Computed values

Compound  Symmetry  Theory  Result
monoclinic ZnRb2AsH  P21/m, No. 11  r2SCAN+rVV10  m_h* (∥ b) 0.65 m_0; c-axis hole effective mass 5.7 m_0; effective mass of holes normal to the (100) plane 26 m_0
LaZr9O20  P1  r2SCAN  m* of holes at 22° from the a-axis 6.5 m_0; effective mass of holes at an angle of 23° to [1−11] 9.1 m_0; effective mass of holes at an angle of 17° to [1−1−1] 16 m_0
triclinic SbO5S  P-1, No. 2  r2SCAN  effective mass of holes at an angle of 11° to [110] 0.73 m_0; effective mass of holes at 11° to the ab-plane normal 1.5 m_0; effective mass of holes at an angle of 15° to [1−10] 5.2 m_0
monoclinic Bi2O5P  C2/c, No. 15  r2SCAN  effective mass of holes at an angle of 4° to [101] 0.68 m_0; m_h* (∥ b) 2.6 m_0; [10−1] hole mass 5.0 m_0
tetragonal AgSbOSe  P4/nmm, No. 129  r2SCAN  effective mass of holes in the a–b plane 0.27 m_0; c-axis hole effective mass 0.78 m_0
orthorhombic NiSe2  -  r2SCAN  m_h* (∥ b) 0.40 m_0; hole eff. mass (a direction) 0.54 m_0; c-axis hole effective mass 1.4 m_0
Nd2Si2O7  P21/c  r2SCAN  m* of holes at 15° from the a-axis 2.2 m_0; effective mass of holes at 15° to the ab-plane normal 5.7 m_0; m_h* (∥ b) 6.0 m_0
orthorhombic UTl2F6  Immm, No. 71  r2SCAN+U  hole eff. mass (a direction) 4.7 m_0; c-axis hole effective mass 8.5 m_0; m_h* (∥ b) 9.1 m_0
Ba2ReO5  Pnma  r2SCAN  m_h* (∥ b) 0.85 m_0; hole eff. mass (a direction) 5.6 m_0
orthorhombic FeMnYO5  Pbam, No. 55  r2SCAN+U  m_h* (∥ b) 0.59 m_0; c-axis hole effective mass 2.4 m_0; hole eff. mass (a direction) 4.0 m_0
orthorhombic Sc3O4I  Cmcm, No. 63  r2SCAN  hole eff. mass (a direction) 0.94 m_0; m_h* (∥ b) 2.0 m_0; c-axis hole effective mass 2.5 m_0
monoclinic C8H18Cd2Cl4N2O6  P21/c, No. 14  r2SCAN+rVV10  c-axis hole effective mass 0.60 m_0